Computed values

formula; symmetry; method; enthalpy of mixing ΔH_mix from the Cmmm end members TaCo₅ and NbCo₅ [meV atom⁻¹]; Poisson's ratio (Voigt–Reuss–Hill average); polycrystalline longitudinal sound velocity [km/s]; vt (polycrystal) [km/s]; θD from the mean sound velocity [K]
Co₁₀NbTa; C2/m, #12; DFT-PBEsol; 0.098; 0.297; 6.099; 3.278; 486.1